DFT results

AK13 run on trigonal Ag2SrSe2 (space group P-3m1) finished: mean electron effective mass = 0.25 m_e
SCAN+rVV10 run on K2CaCdSb2 (space group P-4m2) finished: mean electron effective mass = 0.12 m_e
r2SCAN+D3(BJ) run on monoclinic ordered MoS1.2Se0.8 (space group Cm) (remark: doubtful) finished: mean electron effective mass = 0.67 m_e
PBEsol run on orthorhombic Sc2SrS2Se2 (space group Cccm) finished: mean electron effective mass = 0.79 m_e
PBEsol run on monoclinic ScZnCuSe3 (space group Cm) finished: mean electron effective mass = 0.30 m_e
r2SCAN run on hexagonal CuMgP (space group P6_3mc) finished: mean electron effective mass = 0.35 m_e
r2SCAN run on cubic AlZnIrTi (space group F-43m) finished: mean electron effective mass = 1.28 m_e
r2SCAN run on monoclinic GaInCdSe2Te2 (space group C2) finished: mean electron effective mass = 0.16 m_e
PBEsol run on orthorhombic TaCsO3 (space group Cmmm) finished: mean electron effective mass = 0.46 m_e
HSE06 run on rhombohedral ordered PbS0.2Se0.4Te0.4 (space group R3m) (remark: doubtful) finished: mean electron effective mass = 0.15 m_e
r2SCAN+rVV10 run on cubic Mg6NPAs2 (space group Fm-3m) finished: mean electron effective mass = 0.10 m_e
rVV10 run on trigonal Ga6Se5S (space group P3m1) finished: mean electron effective mass = 0.08 m_e
r2SCAN run on Al5As3Sb2 (space group Imm2) finished: mean electron effective mass = 0.33 m_e
PBEsol run on LiIn2SbTe2 (space group I-4m2) finished: mean electron effective mass = 0.06 m_e
HSE06 run on monoclinic Sr4SbAs3H4 (space group Cm) finished: mean electron effective mass = 0.44 m_e
rVV10 run on In2AlGaO6 (space group Cm) finished: mean electron effective mass = 0.23 m_e
r2SCAN run on tetragonal ordered MgGe0.5Si0.5P2 (space group I-4) (remark: doubtful) finished: mean electron effective mass = 0.38 m_e
r2SCAN run on orthorhombic CdFr2Te2 (space group Ibam) finished: mean electron effective mass = 0.22 m_e
mBJ run on tetragonal Al2BeSiAs4 (space group I-42m) (remark: doubtful) finished: mean electron effective mass = 0.37 m_e
LDA run on rhombohedral LaNaTe2 (space group R-3m) finished: mean electron effective mass = 0.39 m_e
PBEsol run on CdY2PbO6 (space group R3) finished: mean electron effective mass = 0.44 m_e
HISS+SOC run on tetragonal WZnCa2O6 (space group I4/m) (remark: doubtful) finished: mean electron effective mass = 2.13 m_e
PBEsol run on orthorhombic GeGa2O4 (space group Ama2) (remark: doubtful) finished: mean electron effective mass = 1.02 m_e
HSE06 run on trigonal CdSn2S2Se (space group P3m1) (remark: doubtful) finished: mean electron effective mass = 0.24 m_e